First-principles data

(01-12) Cu4 P10 Sn1 surface (R3m, No. 160), half a plane of CuP2 termination above Sn, from the bulk band edges by r²SCAN -> CBM depth below vacuum 4.60 eV
Ag3TaTe4 (P-43m), (111) surface, ending in 3 Ag over 4 Te, from the bulk band edges by HSE06 -> CBM depth below vacuum 4.37 eV
distrontium diborate (Sr2B2O5) (P21/c, No. 14), (211) slab, 2 O termination above 2 O and Sr2B2O2, from the bulk band edges by HSE06 -> CBM depth below vacuum 0.47 eV
(100) ordered Hg0.25Zn0.75S surface (Pmn21, No. 31), HgZnS2 termination above S, from the bulk band edges by HSE06 -> CBM depth below vacuum 4.03 eV